Calculated properties

Within r2SCAN+U, SrMnGe2O6 [C2/c] is found to have a maximum magnetic moment on an individual atom of 4.25 Bohr magnetons, a Js of 0.00 T and an E(lowest non-FM order) − E(FM) of -5 meV per magnetic atom.
Within r2SCAN+U+rVV10, NiIrCl5 [C2/m] is found to have a maximum magnetic moment on an individual atom of 1.67 Bohr magnetons, a Js of 0.00 T and an E(lowest non-FM order) − E(FM) of -1 meV per magnetic atom.